Q: What does GGA-PBE give for NaInSi2O6 clinopyroxene?
A: The static dielectric constant ε0 is 7.9.

Task: estimate the GGA-PBEsol result for Li4Si2PN3 [Amm2].
Answer: static dielectric constant ε0 7.6

Q: What does GGA-PBE give for TiGe3As4O2 [P1] (remark: doubtful)?
A: The static dielectric constant ε0 is 31.0.

Experimentally, NaF (Fm-3m) has a static permittivity of 5.08 (298 K).
Task: estimate the r2SCAN+D4 result for rock-salt sodium fluoride.
Answer: static dielectric constant ε0 4.6